DFT results

Task: estimate the PBE0-D3(BJ)//ωB97X-D3(BJ) result for gaseous MnCp(CO)(SMe2) (name: carbonyl(cyclopentadienyl)(dimethyl sulfide)manganese) (remark: the singlet is spin-contaminated, so the true gap is probably about twice this).
Answer: electronic energy of the singlet state with respect to the triplet state 0.37 eV